{"formula": "Ti2RuAl", "sg": "P4/mmm", "xc": "DFT (PBEsol)", "formation energy [eV/atom]": -0.5}
{"formula": "La3TaO7", "sg": "C2221", "xc": "DFT (r2SCAN)", "remark": "doubtful: it includes the strain energy of another functional's geometry", "formation energy [eV/atom]": -3.7}